{"formula": "SnSrLi2S4", "sg": "No. 121", "case": "+1.2% uniaxial deformation along [100]", "observed": "unstrained SnSrLi2S4 (tetragonal, I-42m): band gap = 3.1 eV", "xc": "GW (G0W0@PBE)", "computed energy band gap [eV]": 3.91}
{"formula": "Zr2SrBaO6", "sg": "No. 25", "xc": "HSE06@PBE", "computed energy band gap [eV]": 5.21}
{"formula": "GeSb2Se2Te2", "case": "2D form", "xc": "GLLB-SC", "computed energy band gap [eV]": 0.37}
{"formula": "HgPb2Se3", "sg": "No. 71", "xc": "DFT-PBEsol", "computed energy band gap [eV]": 0.00}